Relaxed structures from a DFT study of these cases:
- tricarbonyl(trimethylenemethane)ruthenium adsorbed on a full inhibitor layer of aniline (bound by aniline + OH* → C6H6N* + H2O; 4.3 per nm²) on amorphous InGaZnO4 with 6.9 OH per nm²
- the reaction O-H* + Ru(tmm)(CO)3 → O-Ru(CO)3(tmm·H)* (Ru(tmm)(CO)3 = tricarbonyl(trimethylenemethane)ruthenium) at a full inhibitor layer of aniline (bound by aniline + OH* → C6H6N* + H2O; 4.3 per nm²) on amorphous InGaZnO4 with 6.9 OH per nm²
- the reaction [C6H6N]* + Ru(tmm)(CO)3 → [C6H6N]Ru(tmm)(CO)2* + CO (Ru(tmm)(CO)3 = tricarbonyl(trimethylenemethane)ruthenium) at a full inhibitor layer of aniline (bound by aniline + OH* → C6H6N* + H2O; 4.3 per nm²) on amorphous InGaZnO4 with 6.9 OH per nm²
- the reaction Ru(tmm)(CO)3 → Ru(tmm)(CO)2* + CO (Ru(tmm)(CO)3 = tricarbonyl(trimethylenemethane)ruthenium) at a full inhibitor layer of aniline (bound by aniline + OH* → C6H6N* + H2O; 4.3 per nm²) on amorphous InGaZnO4 with 6.9 OH per nm²
- tricarbonyl(trimethylenemethane)ruthenium adsorbed on a full inhibitor layer of aniline (bound by aniline + OH* → C6H6N* + H2O; 4.3 per nm²), less one molecule per cell, on amorphous InGaZnO4 with 6.9 OH per nm²
- the reaction O-H* + Ru(tmm)(CO)3 → O-Ru(CO)3(tmm·H)* (Ru(tmm)(CO)3 = tricarbonyl(trimethylenemethane)ruthenium) at a full inhibitor layer of aniline (bound by aniline + OH* → C6H6N* + H2O; 4.3 per nm²), less one molecule per cell, on amorphous InGaZnO4 with 6.9 OH per nm²
- the reaction Ru(tmm)(CO)3 → Ru(tmm)(CO)2* + CO (Ru(tmm)(CO)3 = tricarbonyl(trimethylenemethane)ruthenium) at a full inhibitor layer of aniline (bound by aniline + OH* → C6H6N* + H2O; 4.3 per nm²), less one molecule per cell, on amorphous InGaZnO4 with 6.9 OH per nm²
- the reaction [C6H6N]* + Ru(tmm)(CO)3 → [C6H6N]Ru(tmm)(CO)2* + CO (Ru(tmm)(CO)3 = tricarbonyl(trimethylenemethane)ruthenium) at a full inhibitor layer of aniline (bound by aniline + OH* → C6H6N* + H2O; 4.3 per nm²), less one molecule per cell, on amorphous InGaZnO4 with 6.9 OH per nm²

They can include metastable forms and reference structures, such as a clean host or a free molecule. Learned potentials proposed many of the starting structures, and made any amorphous part.

A slab (C30Ga12H40In12N4O53RuZn12), relaxed in r2SCAN+rVV10 with the first 49 atoms held:
164
Lattice="10.829 0 0 0.3179 10.7511 0 0 0 32.5" pbc="T T F"
H 6.159 1.301 6.038
H 9.985 6.903 6
O 6.706 1.677 6.732
H 1.831 8.44 6.737
O 10.09 6.826 6.95
O 8.868 9.608 7.05
H 6.772 5.285 7.134
O 2.513 8.651 7.381
H 3.297 10.146 7.561
Zn 3.717 7.121 7.902
Zn 6.086 3.032 8.03
O 6.423 4.947 7.963
O 2.601 5.678 8.016
In 7.698 0.346 8.124
Zn 0.766 6.134 8.088
Ga 9.493 8.29 8.071
O 3.888 10.652 8.162
O 5.386 7.717 8.442
O 4.489 2.702 9.114
O 0.259 7.92 9.051
O 1.716 3.176 9.243
Zn 1.709 9.127 9.236
Ga 4.83 9.322 9.173
O 7.258 2.042 9.269
In 2.622 1.39 9.402
H 9.552 5.044 9.396
O 10.501 5.272 9.447
O 6.345 10.305 9.376
O 8.415 7.617 9.45
In 3.377 4.463 9.578
In 6.727 6.307 9.645
O 9.246 10.389 9.787
O 0.994 0.127 9.881
O 3.435 8.629 10.243
In 5.629 1.426 10.6
O 8.09 4.944 10.619
O 4.987 5.459 10.582
Ga 10.218 0.599 10.681
O 9.913 2.411 10.734
Zn 8.079 2.971 10.749
In 10.23 7.105 10.838
In 7.68 9.351 10.783
In 0.573 3.853 10.89
O 3.678 0.929 11.12
O 2.184 5.177 11.183
Zn 4.381 7.154 11.381
O 6.287 7.765 11.385
O 6.467 2.804 11.964
Zn 2.419 8.977 11.968
O 0.554 8.535 11.842
O 6.565 0.075 11.988
O 10.414 5.533 12.206
O 1.538 2.363 12.279
Zn 5.678 4.577 12.292
O 8.755 8.304 12.439
O 9.987 0.37 12.524
Ga 8.694 4.964 12.45
Ga 2.947 1.252 12.837
O 3.288 7.348 12.899
Ga 10.241 9.355 13.046
Ga 7.109 7.53 13.069
O 8.925 3.294 13.214
O 7.176 5.708 13.191
In 2.274 5.42 13.279
O 3.01 10.195 13.271
In 6.564 1.297 13.605
In 10.759 2.159 13.633
O 4.246 4.642 13.643
O 4.43 1.704 13.916
Zn 4.126 8.648 14.095
O 6.015 8.452 14.193
O 1.003 4.054 14.571
O 1.492 1.284 14.838
Ga 4.717 3.319 14.8
O 1.282 6.618 14.775
O 10.791 9.545 14.759
Zn 1.803 10.151 14.897
O 7.44 0.015 15.042
O 6.586 2.994 14.983
Ga 8.381 3.435 15.022
H 1.826 7.245 15.278
O 9.08 5.075 15.407
O 9.585 2.114 15.509
Ga 6.928 9.226 15.622
Ga 0.161 5.358 15.715
O 3.023 8.884 15.708
O 8.273 7.988 15.759
H 3.979 5.98 15.932
Zn 9.065 0.367 16.05
Zn 10.262 8.46 16.249
In 1.608 2.634 16.344
H 3.706 9.278 16.29
N 3.787 3.307 16.487
H 6.177 1.194 16.559
Ga 8.529 6.385 16.665
O 10.353 6.702 16.931
N 5.569 9.458 16.928
H 4.201 2.531 17.015
C 3.712 5.745 16.96
O 0.564 4.212 17.199
C 3.656 4.42 17.387
H 5.409 8.576 17.41
H 6.297 5.718 17.543
H 3.372 7.781 17.503
N 10.225 10.059 17.458
C 5.815 1.001 17.56
H 0.319 10.475 17.601
N 7.257 5.798 17.848
C 3.388 6.764 17.857
C 5.588 10.496 17.871
H 0.915 4.629 17.996
H 2.411 0.86 18.105
O 1.639 1.439 18.096
H 6.489 2.898 18.306
H 7.731 10.044 18.466
C 6.012 1.953 18.556
C 3.314 4.146 18.713
C 9.793 9.548 18.718
H 3.262 3.117 19.044
H 9.465 1.818 19.148
C 8.465 9.59 19.118
C 7.416 5.613 19.219
C 3.029 6.49 19.168
H 0.933 8.884 19.235
C 5.116 10.285 19.172
H 9.496 6.176 19.295
H 4.674 9.327 19.432
H 10.645 3.945 19.497
H 5.377 5.039 19.502
C 3.004 5.169 19.596
C 10.737 8.98 19.575
C 5.625 1.7 19.866
C 8.638 5.821 19.861
H 2.783 7.295 19.85
C 6.323 5.205 19.994
C 9.772 1.521 20.147
C 4.987 0.499 20.153
Ru 1.222 1.622 20.415
C 8.101 9.166 20.392
C 0.163 3.584 20.457
H 9.32 0.631 20.559
H 5.801 2.434 20.639
H 2.76 4.927 20.62
H 7.066 9.227 20.697
C 2.111 10.627 20.812
C 10.381 8.593 20.856
C 10.274 2.499 21.036
H 0.605 4.321 21.115
H 4.657 0.29 21.163
C 2.725 2.33 21.245
C 8.746 5.621 21.23
O 2.534 9.628 21.217
C 9.062 8.706 21.28
C 6.44 5.008 21.359
H 0.312 8.206 21.525
H 9.697 5.806 21.711
H 5.572 4.687 21.924
O 3.491 2.816 21.966
C 7.662 5.21 21.993
C 0.074 1.948 22.21
H 8.777 8.401 22.278
H 10.489 1.04 22.633
H 0.535 2.625 22.921
H 7.766 5.054 23.059

A slab (C24Ga12H34In12N4O51Zn12), relaxed in r2SCAN+rVV10 with the first 49 atoms held:
149
Lattice="10.829 0 0 0.3179 10.7511 0 0 0 30" pbc="T T F"
H 6.159 1.301 6.038
H 9.985 6.903 6
O 6.706 1.677 6.732
H 1.831 8.44 6.737
O 10.09 6.826 6.95
O 8.868 9.608 7.05
H 6.772 5.285 7.134
O 2.513 8.651 7.381
H 3.297 10.146 7.561
Zn 3.717 7.121 7.902
Zn 6.086 3.032 8.03
O 6.423 4.947 7.963
O 2.601 5.678 8.016
In 7.698 0.346 8.124
Zn 0.766 6.134 8.088
Ga 9.493 8.29 8.071
O 3.888 10.652 8.162
O 5.386 7.717 8.442
O 4.489 2.702 9.114
O 0.259 7.92 9.051
O 1.716 3.176 9.243
Zn 1.709 9.127 9.236
Ga 4.83 9.322 9.173
O 7.258 2.042 9.269
In 2.622 1.39 9.402
H 9.552 5.044 9.396
O 10.501 5.272 9.447
O 6.345 10.305 9.376
O 8.415 7.617 9.45
In 3.377 4.463 9.578
In 6.727 6.307 9.645
O 9.246 10.389 9.787
O 0.994 0.127 9.881
O 3.435 8.629 10.243
In 5.629 1.426 10.6
O 8.09 4.944 10.619
O 4.987 5.459 10.582
Ga 10.218 0.599 10.681
O 9.913 2.411 10.734
Zn 8.079 2.971 10.749
In 10.23 7.105 10.838
In 7.68 9.351 10.783
In 0.573 3.853 10.89
O 3.678 0.929 11.12
O 2.184 5.177 11.183
Zn 4.381 7.154 11.381
O 6.287 7.765 11.385
O 6.467 2.804 11.964
Zn 2.419 8.977 11.968
O 0.563 8.508 11.88
O 6.569 0.069 11.987
O 1.532 2.359 12.136
O 10.408 5.537 12.207
Zn 5.675 4.571 12.292
Ga 8.688 4.978 12.439
O 9.955 0.329 12.513
O 8.763 8.308 12.459
Ga 2.9 1.221 12.862
O 3.303 7.327 12.902
Ga 7.113 7.527 13.06
Ga 10.277 9.329 13.101
O 8.914 3.3 13.181
O 7.181 5.707 13.203
In 2.308 5.429 13.268
O 3.07 10.131 13.297
In 10.729 2.148 13.462
In 6.535 1.263 13.614
O 4.276 4.638 13.684
O 4.434 1.699 13.916
Zn 4.131 8.633 14.107
O 6.029 8.425 14.212
O 1.577 1.307 14.473
O 1.034 4.052 14.518
Ga 4.772 3.298 14.808
O 1.316 6.586 14.794
O 10.806 9.584 14.834
O 6.629 2.941 15.01
Ga 8.423 3.378 14.998
O 7.407 0.013 15.091
Zn 1.875 10.243 15.078
H 1.827 7.267 15.265
O 9.684 2.074 15.409
O 9.129 5.003 15.44
Ga 6.956 9.189 15.627
Ga 0.214 5.323 15.726
O 2.974 8.749 15.716
O 8.33 7.98 15.772
Zn 9.156 0.306 15.894
In 1.658 2.574 16.075
H 3.859 5.839 16.053
Zn 10.295 8.466 16.378
H 3.573 9.082 16.4
N 3.822 3.174 16.496
Ga 8.56 6.353 16.612
O 10.388 6.655 16.941
H 4.198 2.347 16.969
N 5.645 9.221 16.984
O 1.659 0.705 17.07
H 6.327 0.936 17.072
O 0.636 4.064 17.142
C 3.617 5.558 17.075
H 5.307 8.299 17.238
C 3.657 4.219 17.458
N 10.237 10.126 17.477
H 0.339 10.559 17.493
H 3.085 7.541 17.653
H 2.301 0.53 17.769
N 7.239 5.863 17.802
C 5.745 0.659 17.948
H 9.115 3.964 17.925
H 0.944 4.433 17.978
C 3.203 6.521 17.99
H 6.519 6.542 18.004
C 5.48 10.133 18.013
H 7.98 8.964 18.316
C 3.338 3.876 18.776
C 8.466 4.02 18.794
C 9.763 10.057 18.805
C 7.447 4.983 18.853
C 5.647 1.533 19.021
H 6.139 2.497 18.965
H 3.36 2.834 19.073
C 8.565 9.41 19.114
C 4.721 9.809 19.15
H 4.258 8.83 19.218
C 2.873 6.18 19.296
H 0.303 0.353 19.624
C 2.961 4.849 19.69
H 9.466 2.408 19.775
C 8.681 3.15 19.853
C 10.514 10.604 19.853
C 6.644 5.026 20.004
H 2.528 6.937 19.989
H 5.845 5.759 20.063
C 4.934 1.184 20.165
C 4.615 10.701 20.21
C 8.121 9.327 20.425
H 7.184 8.825 20.636
H 2.709 4.558 20.703
H 4.882 1.869 21.002
C 7.89 3.206 20.996
C 6.871 4.152 21.058
H 4.045 10.413 21.087
C 10.066 10.516 21.164
C 8.865 9.882 21.46
H 8.055 2.512 21.81
H 6.241 4.215 21.939
H 10.344 0.2 21.959
H 8.516 9.816 22.483

A slab (C31Ga12H40In12N4O54RuZn12), relaxed in r2SCAN+rVV10 with the first 49 atoms held:
166
Lattice="10.829 0 0 0.3179 10.7511 0 0 0 32.5" pbc="T T F"
H 6.159 1.301 6.038
H 9.985 6.903 6
O 6.706 1.677 6.732
H 1.831 8.44 6.737
O 10.09 6.826 6.95
O 8.868 9.608 7.05
H 6.772 5.285 7.134
O 2.513 8.651 7.381
H 3.297 10.146 7.561
Zn 3.717 7.121 7.902
Zn 6.086 3.032 8.03
O 6.423 4.947 7.963
O 2.601 5.678 8.016
In 7.698 0.346 8.124
Zn 0.766 6.134 8.088
Ga 9.493 8.29 8.071
O 3.888 10.652 8.162
O 5.386 7.717 8.442
O 4.489 2.702 9.114
O 0.259 7.92 9.051
O 1.716 3.176 9.243
Zn 1.709 9.127 9.236
Ga 4.83 9.322 9.173
O 7.258 2.042 9.269
In 2.622 1.39 9.402
H 9.552 5.044 9.396
O 10.501 5.272 9.447
O 6.345 10.305 9.376
O 8.415 7.617 9.45
In 3.377 4.463 9.578
In 6.727 6.307 9.645
O 9.246 10.389 9.787
O 0.994 0.127 9.881
O 3.435 8.629 10.243
In 5.629 1.426 10.6
O 8.09 4.944 10.619
O 4.987 5.459 10.582
Ga 10.218 0.599 10.681
O 9.913 2.411 10.734
Zn 8.079 2.971 10.749
In 10.23 7.105 10.838
In 7.68 9.351 10.783
In 0.573 3.853 10.89
O 3.678 0.929 11.12
O 2.184 5.177 11.183
Zn 4.381 7.154 11.381
O 6.287 7.765 11.385
O 6.467 2.804 11.964
Zn 2.419 8.977 11.968
O 0.564 8.511 11.873
O 6.57 0.067 11.995
O 1.523 2.355 12.125
O 10.407 5.545 12.207
Zn 5.673 4.564 12.295
Ga 8.682 4.994 12.426
O 9.936 0.326 12.511
O 8.764 8.305 12.464
Ga 2.883 1.207 12.859
O 3.312 7.327 12.901
Ga 7.111 7.525 13.054
Ga 10.284 9.324 13.101
O 8.909 3.348 13.214
O 7.18 5.707 13.21
In 2.31 5.426 13.262
O 3.093 10.116 13.3
In 10.704 2.158 13.443
In 6.506 1.234 13.64
O 4.269 4.627 13.679
O 4.414 1.684 13.919
Zn 4.154 8.614 14.118
O 6.058 8.401 14.242
O 1.54 1.284 14.441
O 0.979 4.044 14.496
Ga 4.741 3.283 14.808
O 1.343 6.557 14.784
O 10.8 9.57 14.835
O 6.604 2.932 15.017
Ga 8.399 3.396 15.02
Zn 1.888 10.228 15.087
O 7.656 10.73 15.159
H 1.847 7.248 15.253
O 9.653 2.071 15.384
O 9.07 4.981 15.648
Ga 0.227 5.318 15.732
O 2.96 8.701 15.69
Ga 6.972 9.112 15.697
Zn 9.138 0.293 15.827
O 8.373 7.956 15.937
In 1.601 2.549 16.046
H 3.997 5.824 16.067
H 3.503 8.949 16.448
N 3.744 3.167 16.469
Zn 10.337 8.512 16.456
Ga 8.692 6.373 16.83
H 4.067 2.317 16.938
O 10.529 6.683 16.944
O 1.717 0.659 17.001
H 5.809 0.757 17.091
O 0.6 4.025 17.117
C 3.721 5.55 17.082
N 5.719 8.9 17.088
H 5.528 7.93 17.308
C 3.61 4.211 17.442
N 10.279 10.235 17.434
H 0.395 10.635 17.399
H 2.327 0.506 17.733
H 3.425 7.564 17.721
H 8.392 3.7 17.934
C 5.254 0.393 17.954
H 0.878 4.311 17.994
C 3.42 6.529 18.021
C 5.335 9.767 18.087
N 7.74 6.256 18.447
H 7.908 9.465 18.373
C 3.189 3.885 18.736
H 7.177 7.073 18.656
C 9.782 10.441 18.736
C 7.777 3.828 18.821
H 5.109 2.31 18.86
C 4.856 1.263 18.951
H 3.006 2.851 18.995
C 8.52 9.977 19.108
C 7.372 5.132 19.199
H 7.831 1.766 19.341
C 3.069 6.208 19.325
C 4.708 9.316 19.261
H 0.387 0.741 19.406
H 0.641 6.913 19.426
H 4.581 8.253 19.418
C 7.488 2.751 19.629
C 10.244 0.353 19.691
C 2.952 4.872 19.679
H 10.525 8.387 19.797
O 10.866 3.677 20.007
C 10.196 4.622 20.007
H 2.839 6.983 20.047
C 4.179 0.818 20.085
C 10.798 7.389 20.138
C 4.277 10.207 20.234
C 6.592 5.282 20.367
Ru 9.146 6.128 20.41
C 8.062 10.144 20.408
H 6.153 6.246 20.594
H 2.632 4.596 20.677
H 7.075 9.784 20.672
C 6.763 2.917 20.813
H 3.875 1.518 20.854
C 9.788 0.501 20.992
H 3.79 9.822 21.123
C 6.301 4.17 21.162
C 8.542 0.011 21.363
H 6.55 2.057 21.434
C 0.38 7.325 21.566
C 8.256 7.318 21.634
H 10.412 1.006 21.719
H 1.334 9.19 21.801
H 5.714 4.311 22.061
H 0.305 5.205 22.089
C 10.518 6.106 22.089
C 0.996 8.274 22.276
H 8.194 0.111 22.384
O 7.802 7.826 22.561
H 10.08 6.23 23.08
O 9.479 3.099 23.194
H 1.132 8.181 23.347
C 8.631 3.813 23.407

A slab (C30Ga12H40In12N4O53RuZn12), relaxed in r2SCAN+rVV10 with the first 49 atoms held:
164
Lattice="10.829 0 0 0.3179 10.7511 0 0 0 32.5" pbc="T T F"
H 6.159 1.301 6.038
H 9.985 6.903 6
O 6.706 1.677 6.732
H 1.831 8.44 6.737
O 10.09 6.826 6.95
O 8.868 9.608 7.05
H 6.772 5.285 7.134
O 2.513 8.651 7.381
H 3.297 10.146 7.561
Zn 3.717 7.121 7.902
Zn 6.086 3.032 8.03
O 6.423 4.947 7.963
O 2.601 5.678 8.016
In 7.698 0.346 8.124
Zn 0.766 6.134 8.088
Ga 9.493 8.29 8.071
O 3.888 10.652 8.162
O 5.386 7.717 8.442
O 4.489 2.702 9.114
O 0.259 7.92 9.051
O 1.716 3.176 9.243
Zn 1.709 9.127 9.236
Ga 4.83 9.322 9.173
O 7.258 2.042 9.269
In 2.622 1.39 9.402
H 9.552 5.044 9.396
O 10.501 5.272 9.447
O 6.345 10.305 9.376
O 8.415 7.617 9.45
In 3.377 4.463 9.578
In 6.727 6.307 9.645
O 9.246 10.389 9.787
O 0.994 0.127 9.881
O 3.435 8.629 10.243
In 5.629 1.426 10.6
O 8.09 4.944 10.619
O 4.987 5.459 10.582
Ga 10.218 0.599 10.681
O 9.913 2.411 10.734
Zn 8.079 2.971 10.749
In 10.23 7.105 10.838
In 7.68 9.351 10.783
In 0.573 3.853 10.89
O 3.678 0.929 11.12
O 2.184 5.177 11.183
Zn 4.381 7.154 11.381
O 6.287 7.765 11.385
O 6.467 2.804 11.964
Zn 2.419 8.977 11.968
O 0.565 8.51 11.874
O 6.57 0.067 11.996
O 1.524 2.354 12.124
O 10.407 5.546 12.208
Zn 5.673 4.565 12.294
Ga 8.683 4.995 12.426
O 9.938 0.325 12.512
O 8.764 8.305 12.465
Ga 2.883 1.206 12.859
O 3.31 7.325 12.9
Ga 7.112 7.525 13.054
Ga 10.286 9.324 13.102
O 8.91 3.346 13.207
O 7.18 5.707 13.21
In 2.307 5.427 13.264
O 3.094 10.115 13.299
In 10.705 2.158 13.442
In 6.507 1.235 13.639
O 4.269 4.628 13.679
O 4.414 1.687 13.919
Zn 4.153 8.614 14.113
O 6.056 8.4 14.241
O 1.542 1.282 14.439
O 0.985 4.044 14.497
Ga 4.745 3.286 14.807
O 1.341 6.558 14.792
O 10.802 9.567 14.837
O 6.606 2.935 15.014
Ga 8.401 3.395 15.013
Zn 1.89 10.228 15.094
O 7.654 10.734 15.161
H 1.848 7.247 15.262
O 9.648 2.066 15.377
O 9.072 4.983 15.63
Ga 0.226 5.318 15.735
O 2.966 8.701 15.692
Ga 6.968 9.116 15.692
Zn 9.139 0.289 15.827
O 8.371 7.96 15.925
In 1.617 2.548 16.04
H 4.001 5.826 16.072
H 3.52 8.951 16.442
N 3.753 3.169 16.472
Zn 10.335 8.506 16.456
Ga 8.675 6.371 16.811
H 4.082 2.321 16.941
O 1.722 0.654 16.997
O 10.512 6.677 16.953
H 5.824 0.764 17.103
O 0.609 4.018 17.104
C 3.72 5.551 17.086
N 5.714 8.91 17.084
H 5.506 7.94 17.294
C 3.612 4.212 17.445
N 10.284 10.23 17.435
H 0.4 10.63 17.4
H 2.342 0.495 17.719
H 3.402 7.564 17.719
H 8.352 3.681 17.871
C 5.263 0.399 17.962
H 0.8 4.265 18.015
C 3.404 6.53 18.022
C 5.334 9.774 18.087
N 7.667 6.23 18.389
H 7.914 9.456 18.358
H 7.089 7.037 18.596
C 3.187 3.885 18.736
C 9.789 10.424 18.739
C 7.757 3.802 18.772
H 5.126 2.314 18.875
C 4.867 1.268 18.961
H 3.01 2.849 18.994
C 8.524 9.96 19.1
C 7.336 5.102 19.151
H 7.877 1.748 19.31
C 3.045 6.206 19.323
C 4.696 9.322 19.255
H 0.395 0.712 19.425
H 4.56 8.26 19.406
H 0.602 6.935 19.526
C 7.519 2.728 19.598
C 10.249 0.324 19.703
C 2.937 4.87 19.677
O 10.844 3.729 19.944
H 10.482 8.392 19.945
C 10.139 4.648 19.967
H 2.804 6.98 20.042
C 4.181 0.823 20.09
C 10.733 7.374 20.238
C 4.267 10.212 20.23
C 6.578 5.243 20.336
Ru 9.057 6.12 20.391
C 8.061 10.112 20.4
H 6.1 6.191 20.553
H 2.614 4.592 20.673
H 7.071 9.756 20.655
C 6.827 2.887 20.803
H 3.88 1.521 20.861
C 9.788 0.457 21.005
H 3.772 9.827 21.115
C 6.341 4.131 21.151
H 6.653 2.029 21.437
C 8.857 10.716 21.366
C 8.143 7.298 21.612
H 10.41 0.953 21.741
C 0.268 7.231 21.676
H 1.285 9.045 22.021
H 5.767 4.265 22.061
H 10.945 5.097 22.128
C 10.351 6.012 22.125
H 8.188 0.053 22.386
C 0.895 8.125 22.444
O 7.672 7.795 22.535
H 9.861 6.112 23.094
H 0.999 7.98 23.514
